| Crystal | Case | Functional | Remark | Segregation energy ΔE$_{seg}$ from a bulk Cu substitutional site (negative if bound) [eV] |
|---|---|---|---|---|
| S segregated at the Σ7 (321)[$\bar{1}$11] symmetric tilt grain boundary in fcc Cu | substitutional at a Cu site 0.7 Å from the GB plane, one solute per 0.96 nm² | DFT (r2SCAN) | this method missed its lab check | -0.85 |